1. ordered In0.5Ga0.5N (P-4m2, No. 115): PBEsol on HSE06 bands+SOC μ_h,ab (300 K) 127.0 cm²/Vs, mobility of holes in the c direction at 300 K 105.4 cm²/Vs, average hole mobility in the strained plane at 300 K 116.2 cm²/Vs, μ_h,⊥ (⊥ to strained plane, T = 300 K) 127.0 cm²/Vs
2. GeSiC2 (P-4m2): PBE E_form 0.1 eV atom⁻¹